Relaxed structures from a DFT study of one Ar atom in amorphous Ta3N5

They can include metastable forms, forms that only their symmetry keeps from distorting, and reference structures, such as a clean host or a free molecule. Many lattices were held, and may come from another functional. Learned potentials proposed many of the starting structures, and made any amorphous part.

A cell of the film with one added Ar (1 Ar, 70 N and 42 Ta atoms), relaxed in r2SCAN+rVV10:
113
Lattice="11.4739 -0.0054 -0.1285 -0.0057 10.9407 -0.2157 -0.1286 -0.2214 11.2567" pbc="T T T"
Ta 4.023 4.328 -0.081
Ta 6.946 4.989 0.066
N 3.869 7.151 0.234
Ta 2.231 1.643 0.537
N 10.675 3.257 0.477
Ta 11.066 8.606 0.523
N 10.276 10.404 0.471
N 6.279 0.568 0.817
N 9.918 7.056 0.91
N 7.573 3.301 0.994
N 2.631 3.494 1.03
N 7.125 6.64 1.046
N 5.729 8.722 0.971
Ta 10.968 5.126 1.145
Ta 10.668 1.402 1.167
N 5.046 4.982 1.45
N 1.262 5.926 1.436
N 3.396 0.393 1.454
Ta 2.384 7.535 1.502
Ta 5.147 10.413 1.713
N 0.906 1.124 2.141
Ta 5.368 7.002 2.248
Ar 8.269 10.094 2.156
N 0.763 8.928 2.331
N 3.476 9.036 2.464
Ta 1.98 10.513 2.555
N 9.509 1.669 2.724
N 9.473 4.935 2.734
Ta 8.427 6.738 2.681
Ta 8.36 3.214 2.821
N 0.365 4.107 2.825
Ta 2.246 4.645 2.776
N 3.397 6.441 2.956
Ta 5.348 3.997 3.22
N 6.689 5.64 3.347
N 6.593 2.504 3.517
N 3.601 3.26 3.535
N 5.683 10.555 3.601
N 7.49 8.088 3.661
N 10.146 7.494 3.831
Ta 10.822 4.283 4.343
N 5.206 7.62 4.287
Ta 3.373 8.322 4.331
Ta 0.053 8.714 4.352
N 2.048 10.313 4.45
N 10.477 10.394 4.504
Ta 10.074 1.398 4.719
N 9.034 3.275 4.832
N 1.941 4.699 4.783
Ta 5.944 1.275 4.93
N 1.695 7.533 4.937
Ta 6.603 9.175 4.997
N 0.14 2.483 5.076
N 5.105 4.628 5.075
N 8.198 5.804 5.437
Ta 6.253 6.218 5.374
N 4.098 1.65 5.595
Ta 3.474 3.727 5.665
N 11.046 5.511 5.829
Ta 9.64 6.965 5.882
N 4.133 9.361 5.891
N 7.051 0.053 6.068
N 8.502 8.74 6.057
Ta 3.128 0.139 6.197
Ta 1.659 6.019 6.17
N 6.854 2.495 6.304
N 11.215 8.479 6.281
Ta 9.935 10.094 6.469
Ta 7.945 3.993 6.603
N 9.808 1.204 6.669
N 3.517 5.788 6.743
N 6.178 8.037 6.73
Ta 0.408 2.333 7.08
N 1.57 0.831 7.226
N 1.651 3.833 7.171
N 6.483 5.249 7.242
Ta 7.798 1.237 7.626
N 4.327 3.322 7.771
Ta 4.61 8.947 7.847
N 9.466 6.99 7.912
Ta 4.798 5.19 8.147
Ta 7.693 8.503 8.064
N 11.273 10.331 8.095
N 3.86 -0.02 8.186
N 8.583 3.084 8.153
N 1.07 6.487 8.245
N 8.621 10.271 8.213
Ta 0.217 8.333 8.363
N 11.241 2.943 8.67
N 4.282 7.293 8.844
N 2.101 8.98 8.751
Ta 4.563 1.773 8.9
Ta 0.979 4.643 8.936
N 6.459 1.187 9.028
Ta 1.767 0.026 9.064
N 6.036 9.205 9.134
N 2.665 4.989 9.799
Ta 9.357 6.55 9.803
N 7.627 7.414 9.818
N 10.43 8.455 9.805
Ta 10.117 10.602 9.753
Ta 9.755 3.335 9.882
Ta 2.579 7.075 9.85
N 2.872 1.566 9.984
N 5.492 5.457 10.063
N 8.397 4.787 10.193
N 10.95 5.113 10.169
N 9.062 1.31 10.475
Ta 5.75 7.59 10.453
N 0.56 0.511 10.648
N 5.233 2.795 10.652
Ta 6.928 1.589 10.985
N 1.229 7.862 11.065

A cell of the film with one added Ar (1 Ar, 70 N and 42 Ta atoms), relaxed in r2SCAN+rVV10:
113
Lattice="11.4739 -0.0054 -0.1285 -0.0057 10.9407 -0.2157 -0.1286 -0.2214 11.2567" pbc="T T T"
Ta 4.037 4.397 -0.054
Ta 6.915 5.107 0.036
N 3.792 7.156 0.279
Ta 11.162 8.877 0.396
N 10.198 10.579 0.632
Ta 2.361 1.666 0.719
N 6.509 0.506 0.834
N 9.962 3.286 0.842
N 10.011 7.043 0.806
N 5.761 8.721 0.904
N 2.647 3.51 1.012
N 7.196 6.689 1.039
N 7.219 3.435 1.149
Ta 10.919 5.072 1.16
Ta 10.822 1.438 1.341
N 5.075 5.11 1.437
N 1.284 5.914 1.386
Ta 2.381 7.434 1.645
N 3.601 0.454 1.656
Ta 5.326 10.433 1.746
N 0.906 8.894 2.21
N 1.084 1.054 2.255
Ta 5.418 7.094 2.25
N 3.658 8.982 2.531
Ta 2.174 10.438 2.623
Ta 8.564 3.257 2.652
N 0.433 3.971 2.702
Ta 8.539 6.867 2.651
N 9.426 1.539 2.791
Ta 2.308 4.616 2.783
N 9.612 5.04 2.814
N 3.4 6.466 3.009
Ta 5.585 4.013 3.115
N 3.752 3.35 3.422
N 6.79 5.755 3.361
N 7.707 8.388 3.397
N 6.776 2.516 3.558
N 5.927 10.591 3.587
N 10.241 7.515 3.909
Ta 10.972 4.243 4.305
N 5.376 7.647 4.283
Ta 3.485 8.312 4.411
Ta 0.137 8.746 4.514
N 2.106 10.208 4.523
N 10.504 10.385 4.491
Ta 10.056 1.39 4.702
N 1.958 4.652 4.743
N 9.161 3.346 4.763
Ta 6.115 1.311 4.94
Ta 6.787 9.193 4.929
N 0.207 2.386 4.96
N 5.24 4.536 5.019
N 1.798 7.525 5.051
N 4.16 1.636 5.441
Ta 6.268 6.17 5.413
Ta 3.572 3.68 5.524
N 8.218 5.88 5.532
N 11.118 5.468 5.811
N 4.307 9.419 5.824
Ta 9.771 6.946 5.905
N 7.259 0.055 6.062
N 8.53 8.622 6.063
Ta 3.232 0.19 6.242
Ta 1.721 5.973 6.226
N 6.978 2.473 6.383
N 11.196 8.533 6.353
Ta 9.844 10.114 6.426
Ta 8.088 3.978 6.56
N 9.844 1.23 6.659
N 3.638 5.748 6.699
N 6.302 7.974 6.733
Ta 0.493 2.286 6.955
N 1.637 3.86 7.138
N 6.538 5.132 7.263
N 1.702 0.89 7.36
Ar 2.079 9.109 7.648
N 4.323 3.207 7.707
Ta 7.875 1.287 7.784
Ta 4.915 9.037 7.788
N 4.261 0.006 8.007
Ta 4.845 5.025 8.087
N 9.705 7.011 8.081
Ta 7.828 8.36 8.085
N 10.983 10.318 8.098
N 8.791 3.197 8.152
N 1.067 6.46 8.215
N 8.468 10.248 8.154
Ta 11.361 8.267 8.627
N -0.092 2.604 8.788
Ta 4.469 1.705 8.94
Ta 0.919 4.582 8.876
N 4.077 7.668 8.906
N 6.38 1.362 9.053
N 6.25 9.146 9.189
Ta 0.957 0.664 9.423
N 7.459 7.028 9.671
N 2.602 4.819 9.759
Ta 9.777 10.521 9.787
Ta 2.595 6.825 9.907
Ta 9.828 3.107 9.967
N 5.332 5.458 10.023
Ta 9.24 6.411 10.026
N 9.745 8.514 9.96
N 2.754 1.072 10.066
N 8.763 1.325 10.209
N 10.971 4.831 10.24
N 8.4 4.563 10.285
N 0.43 9.909 10.276
Ta 5.676 7.607 10.393
N 0.965 7.636 10.568
N 4.98 2.685 10.745
N 0.225 1.548 11.018
Ta 6.839 1.698 11.039

A cell of the film with one added Ar (1 Ar, 70 N and 42 Ta atoms), relaxed in r2SCAN+rVV10:
113
Lattice="11.4739 -0.0054 -0.1285 -0.0057 10.9407 -0.2157 -0.1286 -0.2214 11.2567" pbc="T T T"
Ta 4.044 4.596 -0.093
Ta 7.001 5.056 0.061
N 3.656 6.895 0.093
Ta 11.159 8.952 0.383
N 10.155 10.624 0.656
N 6.565 0.343 0.796
Ta 2.9 1.888 0.832
N 9.965 3.268 0.803
N 10.066 7.073 0.819
N 2.575 3.803 0.901
N 5.767 8.499 0.927
N 7.212 3.337 1.1
Ta 10.949 5.109 1.081
N 7.391 6.577 1.084
Ta 10.874 1.52 1.272
N 5.169 5.11 1.436
Ta 2.452 7.502 1.523
N 1.164 6.116 1.614
N 1.308 1.179 1.805
Ta 5.433 10.309 1.795
N 3.881 0.598 1.905
N 0.951 9.033 2.105
Ta 5.659 6.965 2.348
N 3.598 9.104 2.453
Ta 8.567 3.229 2.621
N 0.45 3.904 2.608
Ta 8.727 6.861 2.637
Ta 2.2 10.545 2.579
N 9.511 1.552 2.745
Ta 2.271 4.697 2.727
N 9.654 5.005 2.778
N 3.507 6.542 2.895
Ta 5.564 3.932 3.1
N 3.699 3.323 3.319
N 6.861 5.644 3.413
N 7.713 8.303 3.373
N 6.767 2.442 3.548
N 5.994 10.527 3.618
N 10.299 7.547 3.913
Ta 11.018 4.21 4.236
N 5.391 7.651 4.299
Ta 3.488 8.314 4.296
N 2.007 10.273 4.466
N 10.46 10.401 4.499
Ta 0.175 8.813 4.556
Ta 10.02 1.402 4.692
N 9.145 3.345 4.73
N 1.912 4.64 4.683
N 0.203 2.341 4.924
N 1.817 7.523 4.922
Ta 6.85 9.141 4.924
Ta 6.056 1.276 4.971
N 5.2 4.484 4.972
Ta 6.264 6.127 5.411
N 4.086 1.571 5.491
Ta 3.514 3.649 5.489
N 8.233 5.89 5.578
N 11.127 5.462 5.736
N 4.132 9.352 5.847
Ta 9.791 6.945 5.915
N 7.163 0.027 6.122
Ta 1.709 6.013 6.13
N 8.571 8.636 6.069
Ta 3.112 0.115 6.293
N 6.934 2.454 6.371
N 11.291 8.587 6.366
Ta 9.841 10.148 6.44
Ta 8.062 3.942 6.535
N 3.611 5.69 6.586
N 9.788 1.246 6.654
N 6.306 7.989 6.699
Ta 0.467 2.263 6.935
N 1.651 3.821 7.048
N 6.491 5.103 7.214
N 1.57 0.792 7.399
N 4.259 3.207 7.72
Ta 4.836 8.989 7.73
Ta 7.764 1.275 7.854
Ta 4.785 5.037 8.049
N 4.02 -0.096 8.124
N 8.73 3.18 8.146
N 1.067 6.509 8.105
N 9.733 7.012 8.064
Ta 7.803 8.385 8.087
N 10.941 10.305 8.121
N 8.424 10.269 8.172
Ta 11.366 8.331 8.631
N -0.088 2.732 8.726
N 4.1 7.474 8.706
Ta 0.907 4.587 8.763
N 6.16 1.342 9.01
Ta 4.283 1.712 8.965
N 6.174 9.098 9.171
Ta 0.876 0.613 9.454
N 2.627 4.824 9.577
Ta 2.508 6.826 9.689
N 7.485 7.048 9.662
Ta 9.707 10.633 9.822
Ta 9.808 3.062 9.896
N 9.759 8.562 9.94
N 5.447 5.367 9.977
Ta 9.286 6.444 10.007
N 8.479 1.362 10.089
N 2.576 1.219 10.188
N 11.021 4.833 10.226
N 8.483 4.618 10.307
Ta 5.691 7.528 10.336
N 0.477 9.917 10.295
N 10.954 1.365 10.499
N 0.94 7.624 10.513
Ar 3.368 9.593 10.626
N 4.73 2.582 10.874
Ta 6.686 1.612 11.018

A cell of the film (70 N and 42 Ta atoms), relaxed in r2SCAN+rVV10:
112
Lattice="11.4739 -0.0054 -0.1285 -0.0057 10.9407 -0.2157 -0.1286 -0.2214 11.2567" pbc="T T T"
Ta 4.043 4.547 -0.079
Ta 6.984 5.127 0.038
N 3.726 7.022 0.149
Ta 11.138 8.923 0.411
N 10.189 10.623 0.68
Ta 2.925 1.817 0.791
N 9.976 3.252 0.81
N 10.04 7.063 0.835
N 6.697 0.409 0.862
N 2.577 3.74 0.9
N 5.784 8.591 0.878
N 7.222 3.398 1.096
Ta 10.927 5.107 1.096
N 7.345 6.609 1.119
Ta 10.915 1.522 1.294
N 5.16 5.116 1.427
N 1.17 6.056 1.604
Ta 2.434 7.479 1.56
N 3.909 0.489 1.793
N 1.35 1.131 1.818
Ta 5.522 10.346 1.773
N 0.967 8.987 2.129
Ta 5.552 7.011 2.317
N 3.652 9.021 2.469
Ta 2.247 10.478 2.54
Ta 8.577 3.215 2.619
N 0.432 3.863 2.627
Ta 2.259 4.643 2.725
Ta 8.642 6.851 2.69
N 9.538 1.545 2.759
N 9.636 4.993 2.794
N 3.485 6.488 2.926
Ta 5.567 3.961 3.112
N 3.715 3.306 3.325
N 6.807 5.704 3.416
N 7.715 8.352 3.394
N 6.769 2.472 3.555
N 5.992 10.551 3.641
N 10.289 7.536 3.929
Ta 11.008 4.21 4.256
N 5.381 7.657 4.313
Ta 3.481 8.3 4.34
N 2.043 10.247 4.434
N 10.488 10.391 4.512
Ta 0.179 8.792 4.554
Ta 10.052 1.392 4.706
N 9.166 3.329 4.742
N 1.933 4.65 4.697
Ta 6.048 1.288 4.985
N 0.223 2.347 4.954
N 5.175 4.505 4.994
N 1.812 7.501 4.951
Ta 6.824 9.157 4.952
Ta 6.253 6.14 5.433
N 4.073 1.574 5.457
Ta 3.513 3.633 5.491
N 8.231 5.894 5.552
N 11.13 5.454 5.771
Ta 9.792 6.943 5.908
N 4.114 9.354 5.876
N 8.566 8.648 6.077
N 7.084 0.02 6.186
Ta 1.726 6.001 6.174
Ta 3.1 0.123 6.267
N 6.973 2.453 6.366
N 11.294 8.565 6.374
Ta 8.093 3.944 6.54
Ta 9.868 10.127 6.457
N 9.795 1.223 6.666
N 3.636 5.746 6.676
N 6.288 7.978 6.731
Ta 0.497 2.268 6.964
N 1.682 3.826 7.071
N 6.526 5.088 7.224
N 1.573 0.761 7.404
N 4.283 3.17 7.694
Ta 4.85 9.108 7.766
Ta 7.798 1.272 7.856
Ta 4.818 4.973 8.05
N 4.066 -0.015 8.075
N 1.073 6.514 8.149
N 9.7 7.031 8.079
Ta 7.801 8.381 8.087
N 10.965 10.275 8.144
N 8.764 3.185 8.154
N 8.454 10.267 8.18
N -0.056 2.73 8.748
Ta 0.928 4.594 8.809
Ta -0.102 8.309 8.783
N 3.947 7.828 8.868
N 6.205 1.376 9.036
Ta 4.331 1.71 8.981
N 6.218 9.145 9.18
Ta 0.915 0.546 9.473
N 2.645 4.842 9.62
N 7.444 7.059 9.706
Ta 2.512 6.864 9.766
Ta 9.733 10.629 9.843
Ta 9.84 3.058 9.912
N 5.39 5.42 9.964
Ta 9.231 6.463 10.021
N 9.776 8.557 9.973
N 8.519 1.361 10.098
N 2.651 1.069 10.183
N 11.036 4.819 10.247
N 8.487 4.607 10.332
Ta 5.602 7.612 10.333
N 0.511 9.87 10.319
N 11.004 1.347 10.514
N 0.941 7.591 10.584
N 4.738 2.569 10.896
Ta 6.746 1.656 11.038

A cell of the film with one added Ar (1 Ar, 70 N and 42 Ta atoms), relaxed in r2SCAN+rVV10:
113
Lattice="11.496 -0.0152 -0.0199 -0.0121 10.8739 -0.235 -0.017 -0.2345 10.8884" pbc="T T T"
N 3.93 0.613 0.016
N 9.901 2.233 -0.049
N 0.731 0.765 0.146
Ta 2.276 1.928 0.135
N 4.532 7.62 0.102
N 0.972 3.464 0.469
Ta 2.552 7.73 0.61
Ta 10.236 3.922 0.916
N 8.359 4.596 0.87
Ta 10.448 0.499 1.044
Ta 7.074 0.964 1.107
Ar 4.209 3.425 1.197
N 6.974 7.276 1.153
N 9.513 9.506 1.159
Ta 1.754 4.789 1.73
N 1.021 8.455 1.666
N 6.104 10.169 1.749
Ta 5.327 8.37 1.843
N 3.484 9.391 1.845
Ta 4.191 0.36 1.864
N 8.658 1.045 2.181
N 0.05 5.494 2.185
N 2.855 6.429 2.229
Ta 7.242 5.59 2.278
N 2.511 1.21 2.387
N 5.768 1.635 2.687
Ta 1.667 10.104 2.68
N 11.289 0.04 2.818
N 10.626 3.087 2.765
N 5.526 4.867 2.833
Ta 0.675 7.263 3.21
N 1.969 3.68 3.274
Ta 9.698 9.77 3.268
N 7.863 3.76 3.495
N 5.242 7.375 3.523
N 10.42 8.027 3.589
N 7.781 9.183 3.725
Ta 9.163 2.389 3.774
N 7.994 6.451 3.836
Ta 3.89 5.845 3.878
Ta 6.67 0.081 3.97
Ta 5.942 3.261 4.066
Ta 0.048 4.425 4.153
N 1.517 8.831 4.201
N 1.675 6.001 4.541
N 2.722 0.09 4.644
Ta 2.121 2.081 4.645
N 5.396 9.809 4.612
N 8.638 0.588 4.801
N 10.49 5.848 4.791
Ta 6.609 8.069 4.792
N 4.394 4.166 4.957
Ta 8.438 5.152 5.236
N 5.899 1.489 5.285
N 10.68 9.756 5.345
N 9.853 3.357 5.401
N 0.622 1.106 5.625
Ta 10.329 7.677 5.69
N 1.101 3.756 5.81
N 3.897 6.63 5.755
Ta 1.254 9.943 5.767
N 6.905 3.781 5.898
Ta 4.288 0.224 5.963
N 6.752 6.25 5.967
N 3.272 2.04 6.198
Ta 9.118 10.565 6.268
Ta 1.86 5.749 6.496
N 0.611 7.765 6.507
Ta 11.209 2.496 6.566
Ta 5.237 4.946 6.615
N 8.693 8.598 6.618
N 6.127 8.663 6.805
N 3.137 9.688 6.811
N 9.255 6.139 6.883
Ta 6.641 2.223 7.197
Ta 4.168 7.9 7.236
N 3.218 4.544 7.501
Ta 7.557 7.127 7.54
N 10.15 0.955 7.649
N 7.569 0.382 7.719
N 4.986 0.834 7.844
N 0.83 9.888 7.954
Ta 3.632 2.435 8.074
N 5.416 3.487 8.07
N 0.397 5.633 8.065
N 2.639 6.982 8.133
N 5.281 6.411 8.213
N 0.419 2.695 8.424
N 8.131 2.936 8.415
Ta 6.323 9.867 8.4
Ta 0.84 7.886 8.555
Ta 10.002 5.898 8.799
N 4.63 9.169 8.945
Ta 0.197 0.661 9.029
N 2.282 1.101 9.024
Ta 2.945 10.097 8.986
N 7.978 5.792 9.181
N 7.282 8.261 9.248
Ta 3.769 5.311 9.325
Ta 8.574 1.236 9.405
N 10.444 7.684 9.36
Ta 0.956 4.236 9.485
N 2.975 3.424 9.728
N 10.03 10.491 9.651
Ta 7.289 3.977 9.992
N 1.969 8.733 9.993
N 7.511 10.521 10.142
N 10.661 4.747 10.212
Ta 6.24 6.785 10.248
Ta 9.034 8.986 10.236
N 5.592 4.865 10.367
N 2.134 5.776 10.516
N 7.033 2.138 10.662

A cell of the film with one added Ar (1 Ar, 70 N and 42 Ta atoms), relaxed in r2SCAN+rVV10:
113
Lattice="11.496 -0.0152 -0.0199 -0.0121 10.8739 -0.235 -0.017 -0.2345 10.8884" pbc="T T T"
N 4.527 7.506 -0.026
N 0.692 0.681 0.285
Ta 2.427 1.916 0.396
N 1.06 3.46 0.449
Ta 2.535 7.947 0.461
N 4.547 1.365 0.653
Ta 10.282 3.762 0.737
N 8.35 4.404 0.837
Ta 6.732 1.072 0.916
Ta 10.269 0.538 1.002
Ar 9.669 6.9 1.089
N 9.336 9.602 1.172
N 6.847 7.193 1.264
N 0.905 8.466 1.469
Ta 1.829 4.947 1.612
N 3.443 9.478 1.585
N 8.585 1.4 1.834
Ta 5.189 8.352 1.791
N 6.081 10.104 1.789
N 2.347 1.101 2.203
Ta 7.037 5.305 2.228
N 2.833 6.631 2.23
Ta 1.349 10.258 2.214
Ta 4.266 0.469 2.324
N 0.234 5.644 2.297
N 10.671 3.24 2.669
N 11.045 0.145 2.824
N 6.065 1.538 2.836
N 5.306 4.622 2.875
N 2.301 3.964 3.226
Ta 0.954 7.428 3.215
Ta 9.68 9.641 3.224
N 7.757 3.675 3.546
N 5.064 7.376 3.503
Ta 9.178 2.331 3.573
N 10.586 7.977 3.585
N 7.687 6.309 3.765
Ta 3.778 5.777 3.862
N 7.808 9.038 3.87
N 1.624 9.343 3.921
Ta 6.782 -0.033 3.998
Ta 0.027 4.508 4.1
N 3.932 1.426 4.199
Ta 5.755 3.065 4.168
N 8.751 0.516 4.63
N 1.751 6.146 4.597
N 5.339 9.838 4.581
N 10.264 5.751 4.677
Ta 2.591 2.707 4.846
Ta 6.463 7.96 4.756
N 4.165 4.049 5.162
Ta 8.317 5.098 5.154
N 10.682 9.747 5.223
N 10.008 3.149 5.272
N 1.048 1.183 5.445
N 6.258 1.383 5.452
Ta 10.28 7.611 5.621
Ta 1.117 10.123 5.674
N 4 6.499 5.829
Ta 4.445 0.446 5.947
N 6.759 3.817 5.902
N 1.092 3.945 5.859
N 6.766 6.253 6.057
Ta 9.191 10.604 6.216
Ta 11.402 2.396 6.441
N 0.521 7.716 6.381
N 3.07 9.946 6.458
N 3.246 2.082 6.63
Ta 1.89 5.905 6.576
Ta 5.23 4.923 6.72
N 8.857 8.649 6.734
N 9.274 6.075 6.85
N 6.166 8.67 6.806
Ta 6.735 2.259 7.255
Ta 4.331 7.742 7.343
Ta 7.69 7.202 7.53
N 10.259 0.976 7.556
N 7.643 0.316 7.676
N 0.721 9.986 7.82
N 5.144 0.839 7.919
N 3 4.63 7.947
N 2.525 7.436 7.895
N 0.462 5.752 8.1
N 5.492 3.537 8.195
N 8.266 2.933 8.29
N 5.204 6.311 8.343
Ta 3.808 2.348 8.398
N 0.652 2.601 8.392
Ta 6.277 9.907 8.389
Ta 0.641 8.007 8.468
Ta 2.777 9.99 8.482
Ta 10.048 5.815 8.742
N 4.522 9.245 8.867
Ta 0.215 0.774 9.207
N 7.984 5.761 9.153
Ta 8.589 1.167 9.295
N 10.306 7.644 9.289
N 7.244 8.222 9.257
N 2.502 0.898 9.384
Ta 1.175 4.221 9.402
N 9.997 10.453 9.603
Ta 3.91 5.205 9.71
N 1.833 8.778 9.854
Ta 7.394 3.966 9.954
N 3.222 3.361 10.134
N 10.79 4.661 10.127
N 7.445 10.48 10.108
Ta 8.943 9.001 10.225
N 7.07 2.048 10.349
Ta 6.338 6.725 10.324
N 10.084 1.956 10.513
N 5.749 4.777 10.619
N 2.192 5.783 10.567

A cell of the film with one added Ar (1 Ar, 70 N and 42 Ta atoms), relaxed in r2SCAN+rVV10:
113
Lattice="11.496 -0.0152 -0.0199 -0.0121 10.8739 -0.235 -0.017 -0.2345 10.8884" pbc="T T T"
N 6.084 5.082 -0.055
N 2.951 5.516 0.044
N 0.423 1.027 0.12
Ta 2.289 1.865 0.242
N 4.605 7.769 0.205
N 1.204 3.601 0.31
N 4.517 1.044 0.505
Ta 2.655 7.462 0.632
Ta 6.432 1.081 0.862
Ta 10.476 4.028 0.894
N 9.418 9.511 0.903
Ta 10.166 0.621 1.02
N 8.651 4.848 1.089
N 6.99 7.366 1.335
N 1.075 8.365 1.603
Ta 1.975 4.72 1.776
N 2.23 0.933 1.937
N 6.051 10.207 1.901
Ta 5.237 8.479 2.032
N 8.43 1.135 2.128
N 3.473 9.381 2.098
N 0.251 5.45 2.218
Ta 4.108 0.419 2.338
Ta 7.187 5.611 2.326
N 2.832 6.518 2.381
Ta 1.402 10.059 2.488
N 11.055 -0.027 2.664
N 10.717 3.039 2.68
N 5.794 1.714 2.805
N 5.391 4.84 2.886
Ta 9.67 9.377 2.915
N 2.242 3.685 3.318
Ta 0.891 7.273 3.298
N 10.441 7.716 3.294
N 7.811 3.793 3.479
Ta 9.121 2.353 3.562
N 5.202 7.392 3.735
N 7.87 9.286 3.748
Ta 6.782 0.216 3.934
N 7.909 6.464 3.914
Ta 5.916 3.278 4.044
Ta 3.914 5.85 4.006
Ta 0.066 4.395 4.106
N 1.315 9.139 4.145
N 3.473 0.944 4.193
N 10.439 5.731 4.7
N 1.766 6.041 4.651
N 5.578 9.883 4.734
N 8.426 0.981 4.933
Ta 2.402 2.404 4.895
Ta 6.687 8.167 4.908
N 10.314 9.711 4.876
N 4.295 4.064 5.121
Ta 8.426 5.069 5.224
N 0.863 1.166 5.339
N 9.919 3.303 5.311
N 5.901 1.572 5.355
Ta 10.06 7.619 5.396
Ta 4.379 0.329 5.824
Ta 0.562 10.119 5.834
N 1.103 3.808 5.865
N 6.94 3.789 5.929
N 6.684 6.196 6.033
N 3.913 6.396 6.04
N 2.739 10.106 6.14
Ta 8.929 10.584 6.054
N 0.134 7.982 6.361
N 8.438 8.534 6.356
Ta 11.219 2.381 6.464
N 3.22 2.096 6.601
Ta 1.869 5.491 6.603
Ta 5.283 4.868 6.681
N 9.198 6.127 6.785
N 6.025 8.556 6.899
N 10.47 0.551 7.141
Ta 6.757 2.261 7.169
Ta 4.385 7.569 7.542
Ta 7.534 7.097 7.558
N 7.569 0.362 7.723
N 0.36 5.8 7.831
N 4.966 0.576 7.88
N 2.495 7.886 7.892
N 0.715 9.91 8.014
Ta 2.781 10.022 8.007
N 5.399 3.39 8.065
N 2.837 4.681 8.184
N 0.235 2.666 8.348
Ta 0.628 7.907 8.338
Ta 3.818 2.045 8.364
N 8.231 2.939 8.381
Ta 6.198 9.91 8.438
N 5.277 6.16 8.496
Ta 9.973 5.873 8.669
N 4.431 9.25 8.829
Ta 0.128 0.852 9.06
N 7.994 5.76 9.145
N 10.145 7.734 9.13
N 2.299 0.904 9.172
N 7.207 8.229 9.259
Ta 8.377 1.331 9.514
Ta 1.261 4.892 9.602
N 9.85 -0.138 9.748
Ta 4.332 4.587 9.796
N 1.287 6.848 10.032
Ta 8.931 9.111 9.995
N 10.738 4.814 10.086
N 7.267 10.551 10.11
N 3.678 2.89 10.225
Ta 7.79 4.082 10.248
Ta 6.324 6.838 10.46
Ar 2.275 9.522 10.509
N 6.976 2.293 10.617
N 9.699 2.287 10.767

A cell of the film with one added Ar (1 Ar, 70 N and 42 Ta atoms), relaxed in r2SCAN+rVV10:
113
Lattice="11.1977 0.3115 -0.0733 0.3127 11.1717 0.2316 -0.0742 0.232 11.2453" pbc="T T T"
Ta 9.22 6.002 0.104
N 5.95 2.79 0.221
N 0.709 2.652 0.367
N 7.374 5.013 0.651
N 10.873 7.24 0.728
Ta 3.191 5.306 0.902
N 6.869 10.089 1.044
N 4.765 6.602 1.145
Ta 8.33 11.4 1.121
N 1.641 0.532 1.18
N 8.163 7.498 1.199
Ta 0.375 10.733 1.222
N 9.9 1.216 1.509
Ta 10.449 3.349 1.698
Ta 9.713 8.541 1.749
Ta 2.365 2.36 1.848
N 3.796 3.783 1.803
N 9.629 5.16 2.038
Ta 5.242 10.524 2.039
Ta 5.641 2.578 2.077
N 4.166 1.166 2.186
N 3.945 8.976 2.153
N 0.691 9.189 2.341
N 7.313 1.429 2.381
N 0.982 3.918 2.51
N 2.336 6.577 2.644
Ta 0.369 5.806 2.715
Ta 7.554 5.797 2.686
N 6.374 4.229 2.929
N 9.167 10.228 2.945
Ta 4.321 7.259 3.021
Ta 9.126 1.094 3.534
N 6.335 7.272 3.511
N 9.968 7.645 3.48
N 10.34 2.682 3.558
Ta 1.97 8.919 3.746
N 2.275 2.152 3.805
N 5.512 10.453 4.027
Ta 3.766 0.925 4.312
N 8.167 5.136 4.43
Ar 3.984 4.915 4.533
N 11.28 5.587 4.465
N 2.482 10.585 4.514
N 5.313 2.199 4.595
Ta 9.755 9.284 4.586
Ta 0.673 3.281 4.669
Ta 6.969 3.471 4.726
N 4.105 8.133 4.824
Ta 6.204 8.853 4.803
N 8.271 2.058 5.127
N 0.611 8.721 5.183
N 10.388 11.24 5.188
Ta 9.65 5.615 5.625
N 8.074 9.26 5.57
N 0.571 1.587 6.025
Ta 1.038 10.696 6.025
N 10.157 3.921 6.222
N 2.438 6.712 6.177
N 3.41 1.177 6.259
N 1.802 3.933 6.282
N 6.156 3.911 6.435
Ta 9.6 2.036 6.61
N 10.321 7.283 6.651
N 6.31 0.632 6.805
Ta 5.039 2.15 6.756
N 5.775 9.007 6.758
Ta 4.02 8.156 6.871
Ta 0.965 7.596 7.021
N 8.074 6.136 7.128
N 2.246 9.218 7.154
Ta 1.979 2.282 7.303
Ta 2.812 5.29 7.448
Ta 7.381 10.063 7.384
Ta 6.38 5.389 7.594
N 4.677 6.39 7.557
N 0.391 10.734 7.908
N 9.05 11.38 7.878
N 3.715 3.438 7.974
N 8.493 2.816 8.073
Ta 9.215 7.186 8.33
Ta 7.402 1.346 8.618
N 1.539 6.109 8.581
N 2.5 0.574 8.757
N 5.405 1.785 8.838
N 8.693 9.029 8.762
N 0.805 2.703 8.929
N 0.183 8.416 8.936
N 4.028 9.384 8.949
Ta 2.027 9.865 9.065
Ta 10.28 10.389 9.166
N 6.453 4.597 9.365
N 6.692 10.422 9.382
Ta 4.77 11.098 9.539
N 10.329 6.17 9.624
Ta 4.495 3.336 9.922
N 7.831 6.935 9.93
Ta 0.174 4.108 10.127
Ta 1.567 1.435 10.361
N 4.166 5.268 10.418
Ta 0.818 7.089 10.356
N 7.863 1.596 10.54
N 5.72 8.15 10.48
Ta 7.522 8.975 10.546
N 0.644 10.861 10.482
Ta 7.617 3.617 10.607
N 2.268 8.345 10.688
Ta 5.928 6.213 10.786
N 3.206 2.342 10.872
N 9.525 4.122 10.961
N 1.435 5.329 11.118
Ta 4.051 8.722 11.326
N 9.4 10.133 11.291
N 4.34 10.705 11.353
